{"compound": "zinc-blende BeS", "space_group": "#216", "system": "ε_biax = +1.5% in the (111) plane, all other strains zero", "method": "DFT-PBEsol", "hole effective mass (harmonic mean over directions) [m0]": 0.476, "E_strained − E_unstrained [meV per atom]": 4.686, "average of the two in-plane principal stresses (tension taken as positive) [GPa]": 3.488}
{"compound": "MgZnPb2P4O16", "space_group": "#12", "method": "DFT-PBEsol", "hole effective mass (harmonic mean over directions) [m0]": 1.940}
{"compound": "GePtO4", "space_group": "#109", "method": "DFT-r2SCAN", "hole effective mass (harmonic mean over directions) [m0]": 1.839}
{"compound": "Zn5SeTe4", "space_group": "#8", "system": "+3% axial strain in the [001] direction", "method": "DFT-r2SCAN", "hole effective mass (harmonic mean over directions) [m0]": 0.243, "E_strained − E_unstrained [meV per atom]": 6.360, "uniaxial stress (+ tensile, − compressive) [GPa]": 2.563}
{"compound": "NaC9H7O7", "space_group": "#2", "system": "-0.5% axial strain in the [001] direction", "method": "DFT (LDA)", "remark": "doubtful", "hole effective mass (harmonic mean over directions) [m0]": 2.700}
{"compound": "KAuCl4", "space_group": "P21/c", "system": "+2.4% uniaxial strain along [010]", "method": "DFT-r2SCAN", "remark": "doubtful", "hole effective mass (harmonic mean over directions) [m0]": 3.055}
{"compound": "K2MoOCl5", "space_group": "#107", "system": "-2% axial strain in the [100] direction", "method": "DFT-r2SCAN", "hole effective mass (harmonic mean over directions) [m0]": 2.066, "largest on-site spin moment [Bohr magnetons]": 0.877, "E_strained − E_unstrained [meV per atom]": 0.868, "uniaxial stress (+ tensile, − compressive) [GPa]": -0.486}
{"compound": "Al7AsSb6", "space_group": "#119", "method": "DFT-r2SCAN", "hole effective mass (harmonic mean over directions) [m0]": 0.217}
{"compound": "CsPbCO3H", "space_group": "#187", "method": "DFT-r2SCAN", "hole effective mass (harmonic mean over directions) [m0]": 0.200}
{"compound": "MgAg2GeS4", "space_group": "#121", "method": "PBEsol+D3", "hole effective mass (harmonic mean over directions) [m0]": 0.442}
{"compound": "lead tin mercury sulfide (Pb3SnHgS5)", "space_group": "#160", "method": "DFT-r2SCAN", "hole effective mass (harmonic mean over directions) [m0]": 0.394}
{"compound": "cesium thallium gallium oxide (Cs3Tl2GaO6)", "space_group": "#12", "system": "ε_biax = +1.5% in the (010) plane, all other strains zero", "method": "DFT-HSE06", "remark": "doubtful", "hole effective mass (harmonic mean over directions) [m0]": 2.127}
{"compound": "Mg2TeO5", "space_group": "C2/c", "method": "DFT-PBEsol", "remark": "doubtful", "hole effective mass (harmonic mean over directions) [m0]": 3.087}
{"compound": "potassium mercury phosphide (K4HgP2)", "space_group": "#166", "method": "DFT-PBEsol", "remark": "doubtful", "hole effective mass (harmonic mean over directions) [m0]": 2.245}
{"compound": "Ge2SeTe", "space_group": "#31", "system": "+1.2% (010) biaxial strain", "method": "GLLB-SC", "hole effective mass (harmonic mean over directions) [m0]": 0.321}
{"compound": "Cs4Ag2AsP", "space_group": "Amm2", "method": "DFT-r2SCAN", "hole effective mass (harmonic mean over directions) [m0]": 1.167}